First-principles data

TaNb2Mo3 in P4/mmm / DFT-r2SCAN / cell length a 3.217 Å / c-axis lattice parameter 9.653 Å / ρ 10.88 g/cm3 / average nearest-neighbor distance ⟨d_NN⟩ 2.785 Å / minimum interatomic distance 2.784 Å
TiPt4Se10 in P-3m1, gallium-for-platinum substitution (Ga_Pt) (site 1 of 2), site fraction 1/12 / r2SCAN+D3(BJ)-ATM / DOS within ~0.4 eV of E_F 0.237 states/eV per atom
NbCu2 in I4/mmm / r2SCAN-L (remark: doubtful: it includes the strain energy of another functional's geometry) / enthalpy of formation 0.07 eV/atom
Ta4GaB in P4/mcc / PET-MAD-S 1.6 (machine-learned potential) / lowest optical-branch frequency at the BZ center (negative for an imaginary mode) -151.4 cm^-1